Simulation summary

- FeNiB2 [Pmc21], -1.6% strain applied along the [010] axis: DFT (PBEsol) longest distance from B to its first shell of neighbours 2.161 Å, mean transverse strain 0.531 %
- CoB [Cmcm]: DFT (PBE) longest distance from B to its first shell of neighbours 2.139 Å
- FeCoB2 [P21/m], -0.8% biaxial strain in the (001) plane: DFT (PBE) longest distance from B to its first shell of neighbours 1.807 Å, strain normal to the (001) plane 0.925 %
- AlB3N4 [Imm2]: PBE+D3(BJ) longest distance from B to its first shell of neighbours 1.571 Å